DFT results

| Compound | Case | Theory | Remark | log10 of the unblocked reaction probability per gas-surface encounter at 300 °C (no blocking by the layer) |
|---|---|---|---|---|
| elementary step AlH3(N(CH3)3)(ads) → AlH3(ads) + N(CH3)3(ads) on Mo(110) bearing a Cl precoverage of 8.0 nm⁻² | 1.12 nm² cell | harmonic transition-state theory on rev-vdW-DF2 | this method missed its lab check on clean surfaces' barriers; the barrier may be too high, as the path starts above the reactants' lowest state; the layer rearranges into a higher form than its reference, and a lower one may exist; only an estimate, as no saddle converged; may be too fast, as any rise to the separated fragments isn't counted | -7.0 |
| the reaction Ir(hfac)(CO)2* → Ir(CO)2* + hfac* on Ir(111) precovered with 5.6 NH per nm² | 1.61 nm² cell, hfac: hexafluoroacetylacetonate | harmonic transition-state theory on optB88-vdW//rev-vdW-DF2 | the same calculation in rev-vdW-DF2 missed its lab check on clean surfaces' barriers; the layer has a lower arrangement that the search missed; the barrier may be too high, as the path starts above the reactants' lowest state; counts from the reactant's rearranged layer; the top may be too high, as its layer is in a higher form than the reactant's; the search may have missed a lower arrangement of the layer; may be too fast, as any rise to the separated fragments isn't counted | 0.0 |
| BH3(ads) → BH2(ads) + H(ads) on acetylacetonate-covered Rh(211) (1.7 ligands/nm²) | 1.78 nm² cell, acac: acetylacetonate | harmonic transition-state theory on r2SCAN+rVV10//rev-vdW-DF2 | the same calculation in rev-vdW-DF2 missed its lab check on clean surfaces' barriers; any barrier to entering the layer is left out; the slab's lower magnetic state isn't used | 0.0 |
| reaction Ru(MeCp)2* → Ru(cyclo[C(CH2)CHCHCHCH])(MeCp)* + H* on Ru(0001) precovered with 7.5 O per nm² | 1.59 nm² cell | harmonic transition-state theory on r2SCAN+rVV10//rev-vdW-DF2 | the same calculation in rev-vdW-DF2 missed its lab check on clean surfaces' barriers; the barrier may be too high, as the path starts above the reactants' lowest state; any barrier to entering the layer is left out; may be too fast, as any rise to the separated fragments isn't counted | 0.0 |